Calculated properties

Task: estimate the M05 result for cubic Ge3Cl8 (space group F-43c).
Answer: theoretical minimum direct energy gap 5.420 eV

Q: What does HSE06+D3(BJ) give for monoclinic C4Br2F6Te (space group C2/c) (at the lattice parameters of C4Cl2F6Te)?
A: The theoretical minimum direct energy gap is 3.585 eV and the hole effective mass mh* harmonically averaged over directions is 1.774 m₀.

Task: estimate the rVV10 result for triclinic C18H16Cl2N4Pd (space group P-1) (remark: doubtful).
Answer: hole effective mass mh* harmonically averaged over directions 6.080 m₀

Task: estimate the LAK result for tetragonal Ir6CoRu (space group P4/mmm) (at p = 2.5 GPa).
Answer: DOS near EF (about ±0.2 eV) 1.035 states/eV per atom

Q: What does HSE give for hexagonal AlMnNb (space group P6_3/mmc) (FM spin arrangement) (remark: doubtful)?
A: The mean atomic volume is 16.3 Å^3/atom.

Task: estimate the MACE-MPA-0 (machine-learned potential) result for cubic Ta2SnKO6 (space group Fm-3m).
Answer: mean atomic volume 13.2 Å^3/atom

Task: estimate the GGA-PBEsol result for orthorhombic NiCo3Zr2Si4 (space group C222).
Answer: spin polarization near EF -0.92 % and largest atomic spin magnetic moment 0.067 μ_B

Q: What does TPSS give for cubic WSi (space group P2_13) (+4.5% [111] uniaxial strain)?
A: The DOS near EF (about ±0.2 eV) is 0.611 states/eV per atom.

Q: What does MACE-MPA-0 (machine-learned potential) give for La2MgN3 (space group Immm)?
A: The formation enthalpy is -0.95 eV atom⁻¹.

Task: estimate the HSE result for tetragonal MoBaS4 (space group I4_1/a).
Answer: calculated density 3.494 g/cm³, average nearest-neighbor distance ⟨dNN⟩ 2.352 angstrom, lattice constant a 6.456 angstrom, lattice parameter c 16.49 angstrom and mean first-shell distance ⟨R⟩ for the S site 2.174 angstrom

Q: What does DFT-LDA give for orthorhombic V2Nb2CN3 (space group Cmmm)?
A: The DOS near EF (about ±0.2 eV) is 0.593 states/eV per atom.

Task: estimate the PET-OMat-S (machine-learned potential) result for monoclinic Ti2AgLi3Cs4Te8 (space group C2) (+2% biaxial strain in (001), no Poisson relaxation).
Answer: E_strained − E_unstrained 2.902 meV/atom and ⟨σ∥⟩ (tension positive) 0.600 GPa

Task: estimate the HSE result for monoclinic Co3Pt2Mn (space group C2/m) (-0.75% [010] uniaxial strain) (remark: doubtful: the cell isn't fully relaxed).
Answer: net magnetic moment μ 1.91 μB/atom

Q: What does PET-OMat-S (machine-learned potential) give for tetragonal Zn4Pd4Mg (space group I4/mmm)?
A: The formation enthalpy is -0.45 eV atom⁻¹.

Task: estimate the GGA-PBEsol result for orthorhombic WLa2O6 (space group Pmn2_1) (-2.25% (001) biaxial strain).
Answer: E_strained − E_unstrained 9.955 meV/atom and ⟨σ∥⟩ (tension positive) -4.818 GPa

Task: estimate the r²SCAN result for triclinic YAu5S4 (space group P-1) (remark: doubtful: it includes the strain energy of another functional's geometry).
Answer: formation enthalpy -0.57 eV atom⁻¹